At the HSE06 on r²SCAN+rVV10 geometries level, Ti impurity replacing Zr at the 180° DW on (010) in the polar o-phase (Pca2_1) of ZrO2 (same tetragonal distortion in both domains, no polar-layer offset, q = 0, defect at nonpolar parent coordinates (0, 0, 0), 54 Å² of DW per defect) (remark: not checked against measurements) shows a binding energy to the wall (positive if they attract) of 0.222 eV and a size of its energy difference between the two domains of 0.003 eV.